Computed values

When TaTiSi [#139] is calculated with GGA-PBEsol, the N(E) within ~0.4 eV of E_F is 0.587 states/eV per atom.

We ran DFT-LDA on a neutral Ag self-interstitial in AgAu₉Mg₂ [#123] (48-site supercell) and found that its N(E) within ~0.4 eV of E_F is 0.287 states/eV per atom.